First-principles data

Sr2CoO3Cl (space group I4mm) was studied in r2SCAN+U, where its magnetic moment equals 0.00 μB per atom. AlAs was studied in HSEsol, where its calculated least direct gap equals 2.90 eV, its density equals 3.75 g/cm³ and its energy above competing phases equals -606 meV/atom. As measured, AlAs (F-43m) has a smallest direct gap of 3.13 eV (Gamma-Gamma) and a density of 3.76 g/cm³ (zincblende, calculated from lattice parameter). TbHoAl4 (space group F-43m) was studied in r2SCAN meta-GGA, where its volume equals 20.0 Å³ per atom. BeZnB6 (space group R-3m) was studied in GGA-PBE, where its density equals 3.19 g/cm³, its energy above competing phases equals 321 meV/atom, its cohesive energy equals 4.97 eV/atom and its states at Fermi level equals 0.27 per eV per atom. Within r2SCAN+rVV10, GeN (space group P-3m1) is found to have a formation energy of 0.04 eV per atom. NaCu3Ru4O12 (space group Im-3) was studied in GGA-PBE, where its magnetic moment equals 0.00 μB per atom. Within HSE06+D3, 1T-Gd2CBr2 is found to have a largest atomic moment of 6.96 μB, a magnetisation of 1.39 T and a lead of parallel spins over the best other order of 0.0 meV per magnetic atom. Within r2SCAN+rVV10, In2SiCl6 (space group Fm-3m) is found to have a density of 3.57 g/cm³, an energy above competing phases of 87 meV/atom and a cohesive energy of 3.21 eV/atom.